Simulation summary

When a sheet of Cd2SeS is calculated with DFT (PBE), the electron affinity (EA) is 4.61 eV.

We ran HSE06@PBE on a 2D sheet of thallous oxide (Tl2O) (in-plane εxx = εyy = -3%) and found that its electron affinity (EA) is 4.09 eV.

We ran DFT (PBEsol) on a 2D sheet of SnSSe (remark: doubtful) and found that its electron affinity (EA) is 5.76 eV.

We ran PW91 on a sheet of BiSbSTe2 and found that its electron affinity (EA) is 4.35 eV.

When a 2D sheet of ZrSSe (fixed SnSSe cell) is calculated with DFT (PBE) (remark: doubtful), the electron affinity (EA) is 5.13 eV.

We ran PBE+D3 on a 2D sheet of BiSbTe3 (in-plane εxx = εyy = -1.5%) and found that its electron affinity (EA) is 4.20 eV.

We ran rSCAN on a 2D sheet of TiSSe (fixed SnSSe cell) (remark: doubtful) and found that its electron affinity (EA) is 5.49 eV.

When a 2D sheet of Bi2Sb4Se6Te3 is calculated with RPBE, the electron affinity (EA) is 4.86 eV.

When a 2D sheet of chromium(III) iodide (CrI3) is calculated with DFT (PBE), the electron affinity (EA) is 4.50 eV.

We ran revPBE on a 2D sheet of Sn3SSe5 (remark: doubtful) and found that its electron affinity (EA) is 4.85 eV.

When a 2D sheet of AsSc3SeTe5 is calculated with r2SCAN meta-GGA, the electron affinity (EA) is 4.76 eV.

We ran DFT (PBE) on a 2D sheet of germanium diselenide (GeSe2) (in-plane εxx = εyy = +0.8%) and found that its electron affinity (EA) is 5.89 eV.

When a sheet of SnP2S6 (+1% biaxial strain in its plane) is calculated with PBE+D3, the electron affinity (EA) is 5.23 eV.

We ran PBE+U on a 2D sheet of chromium oxybromide (CrOBr) (in-plane εxx = εyy = +3%) and found that its electron affinity (EA) is 5.35 eV.

When a sheet of C (+4.8% uniaxial strain in its plane, at right angles to a shortest lattice vector) is calculated with SCAN, the electron affinity (EA) is 4.38 eV.

We ran PBE+D3(BJ) on a sheet of Ga2TeSe (remark: doubtful) and found that its electron affinity (EA) is 3.82 eV.

We ran RPBE on a 2D sheet of PtHfS4 (in-plane εxx = εyy = +1.5%) and found that its electron affinity (EA) is 5.22 eV.

When a 2D sheet of platinum(IV) sulfide (PtS2) is calculated with rSCAN, the electron affinity (EA) is 4.68 eV.

When a 2D sheet of InSbSeTe2 is calculated with rSCAN, the electron affinity (EA) is 4.99 eV.

When a 2D sheet of Sn2SiGeSe8 (in-plane εxx = εyy = +2.4%) is calculated with DFT-LDA, the electron affinity (EA) is 5.84 eV.

We ran DFT-LDA on a 2D sheet of antimony(III) telluride (Sb2Te3) (in-plane εxx = εyy = +2%) and found that its electron affinity (EA) is 4.78 eV.

We ran PBE0@PBE on a sheet of InTe (+1% biaxial strain in its plane) and found that its electron affinity (EA) is 3.68 eV.

We ran DFT-LDA on a 2D sheet of Ge2PBr (in-plane εxx = εyy = +2%) and found that its electron affinity (EA) is 4.80 eV.

We ran r2SCAN meta-GGA on a sheet of Sn2PNCl2 (remark: doubtful) and found that its electron affinity (EA) is 5.01 eV.

When a 2D sheet of ordered GaSe0.5S0.5 (in-plane εxx = εyy = +1%) is calculated with DFT-LDA (remark: doubtful), the electron affinity (EA) is 4.15 eV.

When a 2D sheet of germanium monotelluride (GeTe) is calculated with r2SCAN meta-GGA, the electron affinity (EA) is 3.30 eV.

When a 2D sheet of ordered SnS1.25Se0.75 (in-plane εxx = εyy = +2.4%) is calculated with r2SCAN meta-GGA (remark: doubtful), the electron affinity (EA) is 5.26 eV.

We ran DFT (PBEsol) on a 2D sheet of ordered Zr0.25Hf0.75S2 and found that its electron affinity (EA) is 5.25 eV.

When a 2D sheet of arsenic selenide (As2Se3) (in-plane εxx = εyy = +0.8%) is calculated with r2SCAN meta-GGA (remark: doubtful: it relaxed to a cell whose proportions differ from the given one's by over 8%), the electron affinity (EA) is 3.62 eV.

We ran PW91 on a sheet of InSe and found that its electron affinity (EA) is 4.62 eV.

When a 2D sheet of NaSbBr4 is calculated with HSE06 hybrid DFT, the electron affinity (EA) is 4.51 eV.

When a 2D sheet of zirconium nitride bromide (ZrNBr) (in-plane εxx = εyy = +1%) is calculated with r2SCAN+rVV10, the electron affinity (EA) is 4.55 eV.